DFT results

(101) surface of α-cristobalite SiO2 with 4.9 Q³ silanols/nm², band of the bend of OH bonded to Hf and Si (one mode per cell) at the reacting site before the step O-Hf(OMe)3* + H2O → O-Hf(OH)(OMe)2* + MeOH (earlier: Hf(OMe)4 monomer binds at O-H and loses OMe as MeOH), 1.6 nm² cell | rev-vdW-DF2 (remark: not checked against measurements) | infrared intensity per cell for polarization perpendicular to the surface 46 km/mol